First-principles data

When an O atom (bonded to 2 In, 1 Ga and 1 Zn at 1.92 to 2.31 Å) in amorphous In-Ga-Zn oxide (In:Ga:Zn = 3:1:1) (defect-free, quenched sample 7) is calculated with r²SCAN with semicore states (remark: such values missed their lab check; a learned potential made the glass), the ¹⁷O quadrupolar coupling constant C_Q is 2.03 MHz.
When an O atom (bonded to 2 In and 2 Zn at 1.97 to 2.22 Å) in amorphous indium gallium zinc oxide with an atomic ratio of In:Ga:Zn = 5:1:6 (defect-free, melt-quenched sample 5) is calculated with LAK on r²SCAN geometries (remark: such values missed their lab check; a learned potential made the glass), the ¹⁷O quadrupolar coupling constant C_Q is 2.86 MHz.
When an O atom (bonded to 2 In and 1 Zn; to 3 In and 1 Zn without the defect; 3.47 Å from the defect) at an O vacancy (charge 0; the missing O was bonded to 4 In; nearest metals In at 1.9 Å, In at 2.3 Å, In at 2.5 Å, In at 2.7 Å and Zn at 3.1 Å) in amorphous In-Zn oxide (In:Zn = 5:1) is calculated with HSE06 on r²SCAN geometries (remark: such values missed their lab check; a learned potential made the glass; it may ionize in a larger cell), the ¹⁷O quadrupolar coupling constant C_Q is 3.85 MHz.
We ran HSE06 on r²SCAN geometries on an O atom (bonded to 3 In; to 4 In without the defect; 2.69 Å from the defect) at an O vacancy holding one H (charge -1; as H on metal; the missing O was bonded to 3 In; nearest metals In at 1.8 Å, In at 2.0 Å, In at 3.0 Å, In at 3.5 Å and Zn at 3.5 Å) in amorphous InZnO_x (In/Zn = 2/1) (remark: such values missed their lab check; a learned potential made the glass; it may ionize in a larger cell; metals trap two of the electrons, and in HSE06 such forms are almost never as stable as charge +1; includes a lasting rearrangement of the glass; the sign means little, as η is near 1) and found that its ¹⁷O quadrupolar coupling constant C_Q is -5.87 MHz.
We ran r²SCAN on an O atom (bonded to 3 Ga; 3.77 Å from the defect) at interstitial H (charge -1; as a hydroxyl; nearest metals Ga at 2.4 Å, Zn at 2.7 Å, Ga at 2.7 Å, Ga at 3.0 Å and Zn at 3.1 Å) in amorphous GaZnO_x (Ga/Zn = 2/1) (remark: such values missed their lab check; a learned potential made the glass; metals trap two of the electrons) and found that its ¹⁷O quadrupolar coupling constant C_Q is 3.65 MHz and its quadrupolar asymmetry parameter η_Q is 0.67.
We ran LAK on r²SCAN geometries on an O atom (bonded to 4 Zn; 3.05 Å from the defect) at interstitial H (charge +1; as a hydroxyl; nearest metals Zn at 2.3 Å, Zn at 2.3 Å, Zn at 2.6 Å, Zn at 2.6 Å and Zn at 2.7 Å) in amorphous InZnO_x (In/Zn = 1/5) (remark: such values missed their lab check; a learned potential made the glass) and found that its ¹⁷O quadrupolar coupling constant C_Q is -1.17 MHz.
When an O atom (bonded to 2 In and 1 Zn; 3.96 Å from the defect) at interstitial H (charge +1; as a hydroxyl; nearest metals Zn at 2.4 Å, Zn at 2.4 Å, Zn at 2.7 Å, In at 2.8 Å and Ga at 2.9 Å) in low-density a-InGaZnO4 (ρ = 5.24 g/cm³) is calculated with HSE06 on r²SCAN geometries (remark: such values missed their lab check; a learned potential made the glass; includes a lasting rearrangement of the glass), the ¹⁷O quadrupolar coupling constant C_Q is 3.78 MHz.
When an O atom (bonded to 1 Ga and 2 Zn; 3.13 Å from the defect) at interstitial H (charge +1; as a hydroxyl; nearest metals Zn at 2.3 Å, Zn at 2.4 Å, Zn at 2.4 Å, Zn at 2.6 Å and Ga at 3.6 Å) in amorphous GaZnO_x (Ga/Zn = 1/1) is calculated with HSE06 on r²SCAN geometries (remark: such values missed their lab check; a learned potential made the glass), the ¹⁷O quadrupolar coupling constant C_Q is 5.10 MHz.